DFT results

[hybrid DFT (HSE06)] Sn3Si6C [Imm2, #44]: formation energy = 0.39 eV/atom
[DFT-PBEsol] B3As2Bi [P3m1], on the lattice of B3As2Sb: mean distance to the nearest neighbour = 2.071 Å, mean distance from the Bi site to its 4 nearest neighbours = 2.242 Å
[rVV10] AgAlSSe [Pm, #6]: volume = 23.3 Å³/atom
[vdW-DF2] K2WO2F4 [C2/m, #12]: formation energy = -2.84 eV/atom
[hybrid DFT (HSE06)] CaLa [P-6m2, #187]: density of states within about 0.2 eV of the Fermi level = 1.304 states/eV per atom, mean Fermi velocity = 2.679 10⁵ m/s
[PBEsol+D3(BJ)] GaAl3AsSb3 [Amm2, #38]: calculated band gap = 0.00 eV
[DFT (LDA)] BiSc3In2N6 [P3m1, #156]: calculated band gap = 0.47 eV
[DFT (r2SCAN)] Li2InAlS2Se2 [C2, #5]: mean electron effective mass = 0.34 m_e
[MGGAC] SrNiTeO6 [P312], +1.2% biaxial strain in the (0001) plane: calculated band gap = 1.91 eV
[HSEsol] TiZn2Si [P4/mmm]: calculated band gap = 0.00 eV
[LDA (VWN)] La3N2 [R-3m, #166]: calculated band gap = 0.00 eV
[optB86b-vdW] Mo2CuNi [Pmm2, #25]: density of states within about 0.2 eV of the Fermi level = 0.827 states/eV per atom, mean Fermi velocity = 3.048 10⁵ m/s